Calculated properties

Q: What does HSE06, on r²SCAN+rVV10's cells give for Tl2Hf3Se4Br6 [P-3]?
A: The HSE06 band gap change under 1% in-plane tensile strain is 154 meV.

Q: What does HSE06, on r²SCAN+rVV10's cells give for TlSe-type TlInSe2?
A: The HSE06 band gap change under 1% in-plane tensile strain is 30 meV.

Q: What does HSE06, on r²SCAN+rVV10's cells give for trigonal Pb2SeF2 [P-3m1]?
A: The HSE06 band gap change under 1% in-plane tensile strain is -11 meV.